Computed values

According to binary-encounter-Bethe (BEB) theory on Hartree-Fock orbitals with an ωB97M-V threshold, gaseous CoFCl2 (name: dichlorofluorocobalt) (remark: not checked against measurements; Hartree-Fock's electronic state may differ from DFT's) has a Maxwellian-averaged ionization rate coefficient at an electron temperature of 2 eV of 7.9e-17 m³/s, a Maxwellian-averaged ionization rate coefficient at an electron temperature of 3 eV of 9.6e-16 m³/s, a Maxwellian-averaged ionization rate coefficient at an electron temperature of 5 eV of 8.4e-15 m³/s and a Maxwellian-averaged ionization rate coefficient at an electron temperature of 10 eV of 5.3e-14 m³/s. According to scalar-relativistic ωB97M-V, an isolated B⁰–Ni⁰ atom pair (pair energy minus the sum of the isolated-atom energies, lowest state found) (remark: not checked against measurements) has a pair potential V(r) at r = 0.35 Å of 790.1 eV, a pair potential V(r) at r = 0.4 Å of 565.1 eV, a pair potential V(r) at r = 0.45 Å of 412.7 eV, a pair potential V(r) at r = 0.5 Å of 302.8 eV, a pair potential V(r) at r = 0.6 Å of 162.7 eV and a pair potential V(r) at r = 0.7 Å of 86.97 eV. According to ωB97X-D3(BJ), gaseous [CuCl]2 (name: copper monochloride dimer) has a harmonic vibrational frequency of mode 1 of 6 (ascending order) of 91 cm-1, a harmonic vibrational frequency of mode 2 of 6 (ascending order) of 173 cm-1, a harmonic vibrational frequency of mode 3 of 6 (ascending order) of 175 cm-1, a harmonic vibrational frequency of mode 4 of 6 (ascending order) of 209 cm-1, a harmonic vibrational frequency of mode 5 of 6 (ascending order) of 317 cm-1 and a harmonic vibrational frequency of mode 6 of 6 (ascending order) of 326 cm-1. According to PW6B95-D3(BJ)//ωB97X-D3(BJ), the reactant complex of the gas-phase abstraction AlF3 + SiH3 → AlF2 + SiH3F (doublet) (remark: not checked against measurements) has an enthalpy change from the free reactants at 298 K of -42.1 kJ mol⁻¹.